Computed values

OFR2 predicts that GeSi3C in Cm has a DOS near E_F (about ±0.4 eV) of 0.101 states/eV per atom.
rVV10 predicts that Sb substituting for Se (site 6 of 7) in Ti2Pt2SSe7 in P3m1 (1 in 21) has a DOS near E_F (about ±0.4 eV) of 0.396 states/eV per atom.
LAK predicts that Ta₆FeGa₂ in P6̄2m has a DOS near E_F (about ±0.4 eV) of 0.525 states/eV per atom.
TM predicts that neutral H at an interstitial site in Sr₂Mg₅Si₃ in P4mm (30-atom cell) has a DOS near E_F (about ±0.4 eV) of 0.282 states/eV per atom.
LDA+SOC predicts that calcium ruthenium trioxide (CaRuO₃) in P6₃22 has a DOS near E_F (about ±0.4 eV) of 0.563 states/eV per atom.
SOGGA11 predicts that a substitutional Au impurity at the Ir site in ScIr₂In in P4/mmm (1 in 16) has a DOS near E_F (about ±0.4 eV) of 0.284 states/eV per atom.
HSEsol gives a neutral H interstitial in VS in P-6m2 (36-atom cell) a DOS near E_F (about ±0.4 eV) of 0.515 states/eV per atom.
r2SCAN predicts that Mg₅RhCu in C2/m has a DOS near E_F (about ±0.4 eV) of 0.385 states/eV per atom.
HSE06 predicts that Y₈C₃NSe₄ in R3̄m has a DOS near E_F (about ±0.4 eV) of 0.146 states/eV per atom.
LDA gives YLuNi2In4 in Amm2 a DOS near E_F (about ±0.4 eV) of 0.466 states/eV per atom.
r2SCAN predicts that a neutral O vacancy defect in LiCo₂O₄ spinel (28-atom cell) has a DOS near E_F (about ±0.4 eV) of 0.572 states/eV per atom, a spin polarisation of the electronic states near the Fermi level of -52.81 %, a total spin magnetic moment of the cell of 3.998 Bohr magnetons and a max. atomic spin moment m_s of 1.361 Bohr magnetons.
HSE06 predicts that a neutral Cu vacancy defect in AgCu₆ in R3̄ (28-atom cell) has a DOS near E_F (about ±0.4 eV) of 0.238 states/eV per atom.
r2SCAN predicts that Sc₄Rh₈Zn₂CdGa in I4/mmm has a DOS near E_F (about ±0.4 eV) of 0.386 states/eV per atom.
r2SCAN+D3(BJ)-ATM gives a neutral Cu vacancy in Nb2Cu3Al in P63/mmc (36-atom cell) a DOS near E_F (about ±0.4 eV) of 0.790 states/eV per atom, a spin polarisation of the electronic states near the Fermi level of -38.35 %, a total spin magnetic moment of the cell of 10.43 Bohr magnetons and a max. atomic spin moment m_s of 0.648 Bohr magnetons.
r2SCAN predicts that a substitutional Pd impurity at the Ag site in Ca₂Ag₂Al₃ in C2/m (1 in 12) has a DOS near E_F (about ±0.4 eV) of 0.448 states/eV per atom.
TM gives a neutral As vacancy defect (next to 1 As, 2 Co and 1 Fe) in FeCoAs₄ in P2/m (24-atom cell) (remark: doubtful: the average over energy may be far from the value at the Fermi level itself, and can even change the other way) a DOS near E_F (about ±0.4 eV) of 0.370 states/eV per atom.
PBEsol predicts that a substitutional Si impurity at the Ga site (4-fold site) in La₂Au₄AgGa₃ in C222 (1 in 9) has a DOS near E_F (about ±0.4 eV) of 0.539 states/eV per atom.
LDA predicts that a substitutional Li impurity at the Au site (next to 4 Ni and 8 Zn) in Ni₃Au₂Zn₃ in P4̄m2 (25% Li) has a DOS near E_F (about ±0.4 eV) of 0.528 states/eV per atom.
LDA predicts that a substitutional Cr impurity at the Al site in vanadium aluminum carbide MAX phase in P6₃/mmc (25% Cr) has a DOS near E_F (about ±0.4 eV) of 0.588 states/eV per atom.
vdW-DF2 gives a substitutional Au impurity at the Cu site (site 2 of 3) in AgCu₇ in Fmmm (1 in 28) a DOS near E_F (about ±0.4 eV) of 0.283 states/eV per atom.
PBEsol predicts that V₂Nb₃Ta₂C₇ in R3m has a DOS near E_F (about ±0.4 eV) of 0.411 states/eV per atom.
LDA predicts that a neutral H interstitial in VMn2Al5 in I4/mmm (32-atom cell) has a DOS near E_F (about ±0.4 eV) of 0.557 states/eV per atom, a spin polarisation of the electronic states near the Fermi level of -26.64 %, a total spin magnetic moment of the cell of 17.59 Bohr magnetons and a max. atomic spin moment m_s of 2.567 Bohr magnetons.
PBEsol gives a neutral In vacancy defect in MgIn₂Ga₉ in P4/mmm (24-atom cell) a DOS near E_F (about ±0.4 eV) of 0.398 states/eV per atom.
LAK gives TaSi in Pnma a DOS near E_F (about ±0.4 eV) of 0.454 states/eV per atom.
HSE06 predicts that a substitutional Rh impurity at the Co site in cobalt distannide (CoSn₂) in I4/mcm (1 in 8) has a DOS near E_F (about ±0.4 eV) of 0.315 states/eV per atom.
When ZrFe2 (Fd-3m) is measured, the ordered moment is 1.56 μB (MgCu2 type, for Fe). PBEsol gives C15 ZrFe₂ a DOS near E_F (about ±0.4 eV) of 0.972 states/eV per atom, a spin polarisation of the electronic states near the Fermi level of -17.69 % and a max. atomic spin moment m_s of 1.727 Bohr magnetons.
rev-vdW-DF2 gives Cd substituting for In in Mg6RhIn2 in P31m (1 in 12) (remark: doubtful) a DOS near E_F (about ±0.4 eV) of 0.378 states/eV per atom.
r2SCAN predicts that a neutral Mn antisite on the Ti site in Ti₂NbMn₃ in P4/mmm (24-atom cell) (remark: doubtful) has a DOS near E_F (about ±0.4 eV) of 0.759 states/eV per atom, a spin polarisation of the electronic states near the Fermi level of -46.78 %, a total spin magnetic moment of the cell of 14.47 Bohr magnetons and a max. atomic spin moment m_s of 3.717 Bohr magnetons.
r2SCAN gives a substitutional Au impurity at the Ir site in Hf₃Ir₂CuAl₃ in P31m (1 in 6) a DOS near E_F (about ±0.4 eV) of 0.286 states/eV per atom.
r2SCAN predicts that a substitutional O impurity at the N site (next to 5 Hf and 1 Ti) in Hf₂TiN₃ in P2₁/m (1 in 12) has a DOS near E_F (about ±0.4 eV) of 0.352 states/eV per atom.
r2SCAN gives a neutral Mo interstitial in MoPd12 in Im-3 (26-atom cell) a DOS near E_F (about ±0.4 eV) of 0.939 states/eV per atom.
PBEsol predicts that Ti₄Ag₃ in I4/mmm has a DOS near E_F (about ±0.4 eV) of 0.665 states/eV per atom.